Simulation summary

| crystal | symmetry | theory | daylight transmittance of a metal's 10 nm film by DMFT [%] | paramagnet's gap in DMFT's optics [eV] | weight of the conductivity under 0.5 eV by DMFT, as a share of the bands' [%] | absorption coefficient at 5000 nm by DMFT [per μm] | reflectance at 5000 nm by DMFT [%] | solar absorptance of a flat surface by DMFT [%] |
|---|---|---|---|---|---|---|---|---|
| rhombohedral Co₂Pd₃ | R3̄m | r2SCAN+DMFT at 600 K with a fixed double counting | 25 | 0.0 | 67 | 46.7 | 91 | 28 |
| orthorhombic Mn₃Co₄Ge₆ | Cmm2 | r2SCAN+DMFT at 600 K with a fixed double counting | 24 | 0.0 | 115 | 25.0 | 79 | 45 |
| orthorhombic CsCo₂As₂ | Amm2 | r2SCAN+DMFT at 600 K with no U on the anions and a fixed double counting | 51 | 0.0 | 96 | 24.5 | 73 | 58 |